With DFT-PBEsol, we obtain for WTeO6 (space group P4/mmm) an enthalpy of formation of -1.5 eV/atom.
With DFT (LDA), we obtain for SnSi3O8 (space group R3m) a volume per atom of 19 Å³/atom.
Calculations on a freestanding sheet of GaIn3Te2Se2 (uniaxially strained in-plane by +2%, normal to a shortest lattice vector, remaining dimensions unchanged) with DFT-PBEsol yield a CBM depth below vacuum of 4.4 eV.
With PET-MAD-S 1.6 (machine-learned potential), we obtain for TiSnPb2S6 (space group Amm2) (pressurized to 1 GPa) a volume per atom of 27 Å³/atom.
Experiment gives unstrained LuGe2 (ZrSi2 type, Cmcm) a band gap of 0 eV (a metal, no gap). With DFT (r2SCAN), we obtain for LuGe2 (space group Cmmm) ((100) biaxial strain, ε = +1%) a theoretical band gap of 0.0 eV.
Experimentally, Al2O3 (α, R-3c) at ambient pressure has a static permittivity of 10 (ceramic). With DFT-PBEsol, we obtain for alpha-Al2O3 (pressurized to 3 GPa) a low-frequency dielectric constant of 10.
With vdW-DF-cx, we obtain for GeSiO4 (space group Cmmm) (lattice fixed to that of SnSiO4) a theoretical minimum direct energy gap of 0.512 eV.
Calculations on MnSrLiF6 (space group Cc) with DFT (r2SCAN) yield a total magnetic moment per atom of 0.4 μB per atom.
With Buckingham (force field), we obtain for TiO2 (space group P6_222) ((11-20) biaxial strain, ε = -3%) an energy difference ΔE with respect to the unstrained lattice of 6.505 meV/atom and a mean in-plane stress (negative in compression) of -1.538 GPa.
With DFT-PBE, we obtain for L12 Zn3Nb an elastic stiffness constant C44 of 109.8 GPa, a Poisson's ratio (Hill) of 0.241, a longitudinal wave velocity of the polycrystalline aggregate of 5.656 km/s, a polycrystalline transverse sound velocity of 3.305 km/s and a Debye temperature ΘD from the average sound velocity of 441.9 K.
Calculations on Sb2PAs (space group P-4m2) with rSCAN yield a DOS within ~0.2 eV of EF of 0.389 states/eV per atom and a mean Fermi speed of 7.552 10⁵ m/s.
Calculations on B2NP (space group R3m) (+1.6% [0001] uniaxial strain) with DFT-PBEsol yield a lowest q = 0 optical phonon frequency ν_opt (minus sign if imaginary) of 293.9 cm^-1.
Calculations on AlB2-type ZrB2 with DFT-PBE yield a theoretical band gap of 0.0 eV.
With DFT (LDA), we obtain for CoFe5Mn2B4 (space group Pm) a DOS within ~0.4 eV of EF of 1.052 states/eV per atom, a near-EF spin polarization of 5.86 % and a maximum site-projected spin moment of 1.297 Bohr magnetons.
With DFT-PBE, we obtain for RuCoNi2Si8 (space group R3m) (+2.25% shear strain between [1-100] and [0001]) a DOS within ~0.4 eV of EF of 0.279 states/eV per atom.
Calculations on CuAu-ordered GaAlN2 with DFT-PBE yield a mh* (harmonic average over directions) of 0.519 m_e.
With GFN1-xTB (tight binding), we obtain for WMo3S8 (space group Pmm2) (+2% biaxial strain in the (010) plane) (remark: doubtful: it relaxed to a cell whose proportions differ from the given one's by over 8%) a me* of 0.78 m_e.
Calculations on NbTiPb2O6 (space group P4/mmm) with DFT-PBEsol yield a longitudinal wave velocity of the polycrystalline aggregate of 5.875 km/s, a polycrystalline transverse sound velocity of 3.030 km/s and a Debye temperature ΘD from the average sound velocity of 433.6 K.
With DFT (r2SCAN), we obtain for Al2Ge2O5 (space group P-3m1) (remark: doubtful: the gap is so narrow that the bands may be crossed or inverted) a theoretical minimum direct energy gap of 0.593 eV.
With HSE06+D3(BJ), we obtain for a freestanding sheet of SnPbI6 (biaxial in-plane strain ε = +4.8%) a theoretical band gap of 1.9 eV.
With DFT (LDA), we obtain for Sn5Ge4Si (space group Cm) (+3% uniaxial strain along [010], other dimensions held) a DOS within ~0.2 eV of EF of 0.089 states/eV per atom, an energy difference ΔE with respect to the unstrained lattice of 7.910 meV/atom and a stress along the uniaxial loading direction (positive for tension) of 3.028 GPa.
In the lab, unstrained SnTe (NaCl type, Fm-3m) shows a band gap of 0.18 eV (at L). Calculations on rocksalt SnTe ((110) biaxial strain, ε = +2%) with revPBE (remark: doubtful: the gap is so narrow that the bands may be crossed or inverted) yield a theoretical minimum direct energy gap of 0.153 eV.
With DFT-PBE, we obtain for CaMnAsBi (space group I4/mmm) ((001) biaxial strain, ε = +3%) an ε⊥ (normal to the (001) plane) of -2.092 %.
With DFT-PBEsol, we obtain for SnSiC2 (space group P-4m2) (under biaxial strain of +3% in the (110) plane, other dimensions fixed) an energy difference ΔE with respect to the unstrained lattice of 27.00 meV/atom and a mean in-plane stress (negative in compression) of 10.63 GPa.